Simulation summary

At the G0W0@ωB97X-D3(BJ)//ωB97X-D3(BJ) level, gaseous Ti(NMe2) (name: (dimethylamido)titanium) (remark: not checked against measurements; a ground state's spin is unsure) shows a binding energy of occupied level 13 (counted from the highest, with levels of like energy grouped) of 26.7 eV.